Calculated properties

formula; symmetry; method; result
Au1 Ir2 Sn4; #166; r2SCAN; "average Bader charge of Ir -1.22 e; average Bader charge of Au -0.63 e; average Bader charge of Sn 0.77 e"
CsAc(TeO3)2; C2/c; r2SCAN; "average Bader charge of Cs 0.88 e; average Bader charge of Ac 2.39 e; average Bader charge of Te 2.22 e; average Bader charge of O -1.29 e"
K2 O6 Si2 Zn1; #20; r2SCAN; "average Bader charge of K 0.87 e; average Bader charge of Zn 1.33 e; average Bader charge of Si 3.31 e; average Bader charge of O -1.62 e"
Sc4GePSe2; P2/m; r2SCAN; "average Bader charge of Sc 1.65 e; average Bader charge of Ge -1.88 e; average Bader charge of P -1.88 e; average Bader charge of Se -1.42 e"